Calculated properties

| Crystal | Case | Method | Remark | Energy of mixing from CrBr3 and CrCl3 as such sheets [meV/atom] |
|---|---|---|---|---|
| Cr2Br3Cl3 | 2D sheet | DFT (PBE) | doubtful: it includes the strain energy of another functional's geometry | 4.510 |